First-principles data

cubic Mo3 P1 (space group Pm-3n, No. 223) by HSE06 (remark: doubtful) -> D(E) averaged from about 0.2 eV below to about 0.2 eV above E<sub>F</sub> 0.493 states/eV per atom
cubic Lu2 O4 Sr1 (space group Fd-3m, No. 227) by AM05 -> calculated direct gap E<sub>g</sub>,dir 3.478 eV
hexagonal Al1 O1 Zr2 (space group P6<sub>3</sub>/mmc, No. 194) by WC -> calculated bandgap 0.00 eV
orthorhombic In1 Pt3 (space group Cmmm, No. 65) by HSE06 (remark: doubtful: it includes the strain energy of another functional's geometry) -> ΔH<sub>f</sub> -0.43 eV/atom
tetragonal Al2 La1 Mg6 (space group P4/mmm, No. 123) by SCAN -> cell volume per atom 23.3 Å³ per atom
hexagonal Ga3 Rh2 Y1 (space group P6/mmm, No. 191) by MS2 -> D(E) averaged from about 0.2 eV below to about 0.2 eV above E<sub>F</sub> 0.544 states/eV per atom
monoclinic As1 Ga4 N1 P2 (space group Cm, No. 8), biaxial ε<sub>∥</sub> = -1.2%, (001) plane by SevenNet-0 (machine-learned potential) -> cell volume per atom 19.1 Å³ per atom
Cs2SrCaBr6 (space group Fm-3m) by MS0 -> calculated direct gap E<sub>g</sub>,dir 5.249 eV